When a complex of tungsten at the indium position and fluorine at an interstitial site (W_In–Fᵢ) in ZnGaInO₄ (space group #10) (Ga and Zn ordered in rows, charge +1, spin 1/2, on the In site with 6 O at a mean 2.19 Å, about Cs symmetry, nucleus: Zn with 4 O at 1.96 to 2.05 Å, 3.52 Å from the atom with the most spin, mean of 2 alike) is calculated with r²SCAN on HSE06 geometries (remark: sensitive to the k-mesh; the isotropic part lacks core polarization), the isotropic hyperfine coupling constant of ⁶⁷Zn is 1.95 MHz and the b(⁶⁷Zn) (hyperfine convention A∥ = a + 2b) is 0.14 MHz.